DFT results

ordered Sr0.5Ca0.5CuAs [#164], under uniaxial strain of +1.5% in the [0001] direction, other dimensions fixed / rMS-RPBEl / average DOS within approximately ±0.2 eV of the Fermi level 0.112 states/eV per atom